Computed values

Within HSE06 hybrid DFT, BaYCrNiO₅ (space group P4mm) is found to have a mean density of states in a window of roughly ±0.2 eV centred on E_F of 0.049 states/eV per atom, a spin polarisation near the Fermi level of 80.43 % and a highest spin magnetic moment among all atomic sites of 2.800 μ_B.
ZrTiPd₂Si₂ (zirconium titanium palladium silicide) (space group R3m) (biaxial ε_∥ = +0.8%, (112̄0) plane) was studied in DD-r2SCANH, where its energy at which optical absorption first reaches 10 per micrometre equals 1.853 eV, its power reflection coefficient at 589 nm equals 54.78 %, its index of refraction at 589 nm equals 6.073, its absorption index k at 589 nm equals 1.921, its index of refraction at 193 nm equals 1.920 and its absorption index k at 193 nm equals 2.587.